Calculated properties

Al on Ga's site next to Zn on Ga's site in wurtzite GaN in P63mc (charge 0, spin 1/2, about C1 symmetry, nucleus: Ga with 4 N at 1.93 to 1.96 Å, 1.95 Å from the atom with the most spin, the highest in isotropic coupling's size of 3 such) was studied in PBEsol on HSE06 geometries (remark: the isotropic part lacks core polarization), where its ⁶⁹Ga isotropic hyperfine coupling equals -45.8 MHz and its Ga-69 dipolar hyperfine constant A_dip (A∥ = A_iso + 2A_dip) equals 1.79 MHz. Within r2SCAN with half a core hole, an O atom (neighbours Ga at 1.87 Å (which has 4 O), Ga at 1.88 Å (4 O), Ga at 1.97 Å (4 O); 1.99 Å from the defect) at an O vacancy (charge +2; the missing O was bonded to 1 In and 2 Ga; nearest metals Ga at 2.1 Å, Ga at 2.3 Å, In at 2.4 Å, Ga at 3.1 Å and Ga at 3.2 Å) in amorphous In-Ga oxide (In:Ga = 1:5) (1 eV broadening, energy scale calibrated to ZnO's measured peak) (remark: such values missed their lab check; a learned potential made the glass; includes a lasting rearrangement of the glass) is found to have a photon energy at which the O K-edge absorption cross section first reaches 0.25 Mb of 533.03 eV, a center of mass of the O K-edge XAS spectrum between 528 and 548 eV of 539.44 eV, an energy of the 1st of 2 peaks in the oxygen K-edge X-ray absorption spectrum of 534.9 eV and a position of the 2nd of 2 oxygen K-edge absorption peaks of 541.1 eV. The recoil ejection of MoF2 from the surface of initially bare Mo(110), then modified (added F: 4.8 per nm²) (kick along the outward normal to the group MoF2 as a whole with ligands that it shared with its neighbours, which has 10 Mo-Mo and 4 F-Mo bonds to the surface and whose Mo lies 1.37 Å below the highest atom, 0.84 nm² cell at 0 K, one trajectory after a recoil of 10.04 eV) was studied in r2SCAN molecular dynamics, where its increase in potential energy at t = 161.02 fs equals 8.05 eV and its increase in potential energy at t = 203.51 fs equals 8.49 eV. Within HSE, the B_N–B_N complex in h-boron nitride (at the measured lattice, charge -1, spin 1/2, about Cs symmetry, nucleus: N with 3 B at 1.46 to 1.51 Å, 2.74 Å from the atom with the most spin, mean of 2 alike) is found to have a ¹⁴N HFC principal value A_ii (lowest in magnitude) of 0.00 MHz, an intermediate-magnitude principal value of the ¹⁴N hyperfine tensor of 0.07 MHz, a principal ¹⁴N hyperfine coupling constant of largest magnitude of 1.72 MHz and a core-polarization contribution to the ¹⁴N isotropic hyperfine coupling constant of -0.32 MHz. Within r2SCAN on r2SCAN+rVV10 geometries, a surface Al atom (bonded to 6 O; 0.7 Å below the adsorbate-free surface's top heavy atom) beside reacted SiMe2Cl2 (split into C2H6ClSi (on O) and Cl (on Al)) on pristine α-Al2O3(0001) (adsorbate coverage of 0.73 per nm²) (remark: other products may be lower) is found to have an initial-state Bader charge of Al (no core hole) of 2.49 e and a Bader charge on core-ionised Al, counting the hole's positive charge of 2.92 e. the gas-phase ligand exchange InF3 + SiH2Cl2 → InHF2 + SiHCl2F was studied in ωB97M-V//ωB97X-D3(BJ), where its transmission coefficient κ (Eckart tunneling, highest TS, 100 °C) equals 1, its transmission coefficient κ (Eckart tunneling, highest TS, 200 °C) equals 1, its transmission coefficient κ (Eckart tunneling, highest TS, 300 °C) equals 1 and its transmission coefficient κ (Eckart tunneling, highest TS, 400 °C) equals 1. Within DD-PBE0 on HSE06 geometries, Se on Si's site in zinc-blende SiGe in F-43m (an ordered alloy, charge +1, spin 1/2, about Td symmetry, nucleus: Ge with 3 Si at 2.38 to 2.39 Å and 1 Se at 2.60 Å, with the most spin, mean of 4 alike) (remark: the isotropic part lacks core polarization) is found to have an isotropic ⁷³Ge hyperfine constant of -11.7 MHz and a ⁷³Ge axial hyperfine parameter b (defined by A∥ = a + 2b) of -5.97 MHz. A Co_i center in elemental silicon (Si) (charge 0, spin 1/2, about D3d symmetry, nucleus: Co with 6 Si at 2.33 Å, part of the defect and with the most spin) was studied in r2SCAN on HSE06 geometries (remark: not checked against measurements; not HSE06's ground state), where its quadrupolar coupling constant C_Q of ⁵⁹Co equals 205 MHz. HCN* → CH* + N* on Ir(111) precovered with 3.9 N/nm² (lateral cell area: 1.03 nm²) was studied in optB88-vdW//rev-vdW-DF2 (remark: the same calculation in rev-vdW-DF2 missed its lab check on clean surfaces' barriers; the barrier may be too high, as the path starts above the reactants' lowest state; the layer rearranges into a higher form than its reference, and a lower one may exist; any barrier to entering the layer is left out), where its transition-state energy relative to the gas-phase reactant equals 0.45 eV. Within r²SCAN, a Ga atom (bonded to 5 O; 3.13 Å from the defect) at interstitial H (charge -1; as a hydroxyl; nearest metals Ga at 2.4 Å, In at 2.5 Å, In at 2.7 Å, In at 2.7 Å and In at 2.8 Å) in amorphous In-Ga oxide (In:Ga = 2:1) (remark: not checked against measurements; a learned potential made the glass; metals trap two of the electrons, and in HSE06 such forms are almost never as stable as charge +1; without the cell's charged background, about 0.2 eV higher per unit of positive charge; with the core hole its sign may differ) is found to have an initial-state Ga 1s core-level binding energy shift relative to the Ga average in the defect-free film of 0.09 eV and a Ga 1s BE shift (initial state only, same atom, defective minus pristine) of 0.09 eV. Within LAK ΔSCF on r2SCAN geometries, an O atom (neighbours Zn at 1.92 Å (which has 4 O), In at 2.06 Å (5 O), In at 2.18 Å (5 O), In at 2.59 Å (4 O); 3.6 Å from the defect) at an O vacancy (charge 0; the missing O was bonded to 2 In, 1 Ga and 1 Zn; nearest metals In at 1.7 Å, In at 1.9 Å, Zn at 2.6 Å, Ga at 3.2 Å and Ga at 3.3 Å) in amorphous mixed oxide of indium, gallium and zinc in the atomic proportions 5:1:3 (remark: not checked against measurements; a learned potential made the glass) is found to have a core-electron binding energy shift ΔCEBE of O 1s from the O mean in the defect-free film of -0.45 eV. An added In atom in niobium subnitride (Nb2N) in P-31m (occupying a N site after displacing its N atom) was studied in r²SCAN, where its In Bader charge equals -0.86 e, its local magnetic moment on In equals 0 Bohr magnetons, its relaxation volume equals 28.1 Å^3, its shortest indium-niobium distance equals 2.49 angstrom and its shortest indium-nitrogen distance equals 3.06 angstrom. Li on Zn's site next to Zn on Ga's site in InGaZnO4 in P2/m (Ga and Zn ordered in rows, charge -1, spin 1/2, about C1 symmetry, nucleus: Ga with 4 O at 1.83 to 1.88 Å, 2.65 Å from the atom with the most spin) was studied in r2SCAN on HSE06 geometries (remark: the isotropic part lacks core polarization; in a test radical the isotropic part was over 25% off the all-electron value), where its ⁶⁹Ga isotropic hyperfine coupling equals -40.7 MHz and its Ga-69 dipolar hyperfine constant A_dip (A∥ = A_iso + 2A_dip) equals 0.25 MHz. The band of the bend of CH bonded to two C and two W (mixed with the bend of CH bonded to two C and three W; the 4th highest in wavenumber of 5 such; one mode per cell) at the reacting site after the step RuCp2 → Ru(C5H5)* + C5H5* on W(110) with no preadsorbed species (A_cell = 1.1 nm²) was studied in r2SCAN+rVV10 (remark: the product may have lower forms), where its portion of the band attributable to the stated motion equals 50 %. The Ca_Hf–Si_Hf complex in monoclinic hafnium dioxide in P21/c (charge -1, spin 1/2, about C1 symmetry, nucleus: Hf with 7 O at 1.99 to 2.27 Å, 2.24 Å from the atom with the most spin) was studied in PBEsol on HSE06 geometries (remark: this charge is never the stable one), where its Voronoi atomic spin population ρ equals -0.010 electrons. AlCl2 on the Al-terminated (10-11) surface of Ni2Al3 was studied in RPBE//rev-vdW-DF2 (remark: the same calculation in rev-vdW-DF2 missed its lab check), where its formation energy (reference species: Al(s), HCl(g), H2(g)) equals -2.93 eV. Al(C2H5)2(dmap) adsorbed on Al/Cu-terminated θ-CuAl2(101) (dmap: 1-dimethylamino-2-propoxide) was studied in detailed balance with unit sticking on rev-vdW-DF2 (remark: this method missed its lab check on binding energies), where its log10(k_des/s⁻¹) at 200 °C equals 2.0, its log10(k_des/s⁻¹) at 300 °C equals 4.9 and its log10(k_des/s⁻¹) at 400 °C equals 6.8. Within DFT-LDA, Sr-doped rocksalt Zn0.67Mg0.33O with 4.17% of the cation sites substituted (stress-free, Zn30Mg16Sr2O48 SQS supercell, one configuration) (remark: the same calculation in r2SCAN+rVV10 missed its lab check) is found to have an energy above the wurtzite phase of 62.3 meV per formula unit. Within r²SCAN, La migration by the vacancy mechanism in cubic BAs in F-43m (path: the lowest for long-range travel, on B's site, paired with a vacancy of B, charge -3) (remark: not checked against measurements) is found to have a migration energy barrier of 3.17 eV, an activation volume for migration (positive when the barrier increases with pressure) of -1.3 Å^3, a strain derivative of the migration barrier for biaxial strain in the (001) plane (tensile positive), minimum over orientations of -14 meV/%, a maximum ∂E_m/∂ε_biax over orientations, (001) plane, tensile strain positive of 64 meV/%, a (∂E_m/∂ε)_min over orientations, uniaxial stress along [110], tension positive of -30 meV/% and a maximum strain derivative of the migration barrier over orientations, uniaxial stress along [110] (tensile strain positive) of 45 meV/%. The removal of one surface atom as AlF3(g) on AlN(10-10), with one F on each top Al and one H on each top N, after replacing 3.2 N per nm² by 3 F each (0.93 nm² cell) was studied in rev-vdW-DF2//r2SCAN+rVV10 (remark: not checked against measurements; a rebuilt layer, which a real surface needn't reach; an upper bound), where its energy cost of removal at the easiest site found, with any ligands abstracted from the surface equals 2.00 eV. Within BEEF-vdW on rev-vdW-DF2 geometries, an ordered monolayer of the carboxylic acid C13H26O2 (R-COOH → RCOO* + ½ H2, R = dodecyl) on bare TiC(100) (5.36 molecules per nm², 1 per cell) (remark: not checked against measurements) is found to have a monolayer formation energy per molecule from the uncoated substrate and the vapor (negative values favorable) of -1.33 eV and a Φ_bare of 4.64 eV. Nb on In's site in zinc-blende InP in F-43m (net spin 1 μB at charge +1 and 2 μB at charge 0) was studied in HISS (remark: from an extrapolated curve; such barriers missed their lab check, and real ones can be far lower), where its classical thermal barrier for hole capture from the 1D configuration-coordinate model, starting charge state 0 equals 0.30 eV. A C atom (bonded to 3 F, and to Si of the surface) of intact adsorbed CF3 on bare C54-phase TiSi2(001) (adsorbate coverage of 0.64 per nm²) was studied in r2SCAN ΔSCF on r2SCAN+rVV10 geometries (remark: not checked against measurements; the thin slab distorts; the surface is metastable, as it has a lower form), where its C 1s BE shift from C with 4 bonded H neighbors in CH4 vapor (WF of the adsorbate-free surface added) equals 3.64 eV, its initial-state C 1s binding energy shift (vs. C bound to 4 H in gaseous CH4, work function of the adsorbate-free surface added) equals 6.95 eV and its final-state (FS) term of the C 1s CLS (ref. C bound to 4 H in CH4 gas, adsorbate-free surface WF added) equals -3.31 eV. the aqueous cleavage of the Si-O bond of SiF3-OSn(OH)3 (a cluster model of a silicate of Sn) by HF (3 further explicit waters, etchant at 1 mol/L, associative path) was studied in ωB97M-V/C-PCM//B3LYP-D4 (remark: this method missed its lab check; the metal has fewer neighbors than in many solids, so may react far more easily than its film; the metal may hold too few waters; forms with a further bridge, which can be much lower, were left out), where its overall free-energy barrier ΔG‡ (25 °C, largest climb from the reactants or any earlier minimum) equals 30.2 kJ/mol and its decadic logarithm of the Eyring–Polanyi rate per bond in s⁻¹ at 25 °C with etchant at 1 mol dm⁻³ equals 7.5. the transition state of the gas-phase ligand exchange Cu(acac)2 + SiCl4 → Cu(acac)Cl + SiCl3OC(CH3)(CHC(CH3)(O)) (doublet path, step 2 of 2; acac: acetylacetonate) was studied in ωB97X-D3(BJ), where its magnitude of the imaginary vibrational frequency equals 76 cm⁻¹, its Hirshfeld partial charge summed over the first reactant's atoms equals 0.31 e and its α minus β electron population on the first reactant's atoms equals 0.91. Within HSE06 ΔSCF on r2SCAN+rVV10 geometries, an O atom (in C12H21O5Ti; bonded to 2 O) of the adsorbed product of the step O-Ti(C5Me5)(OMe)2* + O3 → O-Ti(OMe)2(C5Me5O3)* (earlier: Ti(C5Me5)(OMe)3 binds at O-H and loses OMe as MeOH) on α-cristobalite SiO2(101) with 4.9 single silanols per nm² (coverage 0.61 per nm²) (remark: not checked against measurements; the product may have lower forms; less sure, as electrons probably drifted into a level that the hole pulls down) is found to have a core-level shift of O 1s with respect to the O bonded to 2 O in gaseous O3 of -7.19 eV. Within PBEsol (partly with r2SCAN force constants) + T-matrix and Boltzmann transport, a Co_i center in germanium (Ge) (q = +1, S = 2/2, without phonon–carrier scattering, n_def = 1×10²⁰ cm⁻³) (remark: the same calculation in r2SCAN missed its lab check on dopants that give free carriers; leaves out scattering by the defect's spin or reorientation; the host's gap nearly or wholly closes in this functional; sensitive to a small gap between the defect's levels) is found to have a κ_L (300 K, massless defect, IFC perturbation only) of 38.3 W/m·K. Within B3LYP-D4/C-PCM, the Si(GeH3)(OH)2-GeH3 cluster model of SiGe at the third transition state of silicon–germanium bond scission by OH⁻ in water (4 further explicit waters, etchant at 1 mol/L, associative path; at this point: H transfer) is found to have a Si–Ge distance to the leaving group of 4.119 angstrom and a magnitude of the imaginary vibrational frequency of 1408 cm⁻¹. Within HSE06 band edges on the r2SCAN+rVV10 line-up, a short-circuited CoSi2(001)/Hf0.5Zr0.5O2(001)/CoSi2(001) capacitor with a ferroelectric Pca2_1 film and Si-terminated electrodes (8 cation planes thick, ordered alloy, fluorite-type CoSi2 strained to fit the film, abrupt single-domain model, polarization counted from cubic fluorite, with 1/2 O removed and 1/2 F added for each outermost cation at its top interface, polarized toward the top interface) (remark: this method missed its lab check; the electrode is strained by up to 5.1%) is found to have an electron barrier height for polarization directed away from the interface of 2.04 eV, a φ_Bn at the interface where P points from the film into the electrode of 2.29 eV, a hole barrier height for polarization directed away from the interface of 3.71 eV and a hole Schottky barrier height with polarization pointing toward the interface of 3.46 eV. The reaction Ti* + SnCl4(g) → [1 Sn in Ti's place]* + TiCl4(g) at a top Ti atom (originally bonded to 5 O) on adsorbate-free rutile-type TiO2(110) (A = 1.15 nm² per surface cell) was studied in r2SCAN+rVV10 (remark: not checked against measurements; sensitive to the slab's thickness), where its ΔE_rxn of the conversion equals 1.16 eV. Within transition-state theory on r2SCAN+rVV10, the reaction Si-CH3 + HBr → Si-Br + CH4 of one molecule with one Si-CH3 bond in amorphous carbon-doped silicon oxide (SiCOH) with a methyl/Si molar ratio of one third (represented by Si30C10O55H30) (attack on Si bonded to 3 O and 1 C, cleaving one typical 1.83 Å bond to C that carries 3 H and 1 Si, at 110°, 110° and 112° to that bond) (remark: not checked against measurements; the glass is a bond-switching model; no tunnelling or back reaction) is found to have a log10 of the attempt frequency in s⁻¹ at 900 °C, including the zero-point energy factor of 12.8. Within r²SCAN, an O atom (bonded to 4 Zn; 3.89 Å from the defect) at interstitial H (charge -1; as H on metal; nearest metals Zn at 1.6 Å, Zn at 2.0 Å, Zn at 2.7 Å, Zn at 2.9 Å and Zn at 3.0 Å) in non-crystalline Ga-Zn oxide of metal composition Ga:Zn = 1:2 (remark: such values missed their lab check; a learned potential made the glass; usually not the lowest form at this charge; includes a lasting rearrangement of the glass) is found to have an oxygen-17 quadrupolar coupling C_Q of 1.16 MHz and an electric field gradient asymmetry parameter of 0.54.